Calculated properties

[r²SCAN, intrinsic part, bands filled at 300 K] Bi3Cd in No. 221: r2SCAN SHC = 399 ħ/e S/cm, SHC for spin along the spin-current direction (r2SCAN) = 0 ħ/e S/cm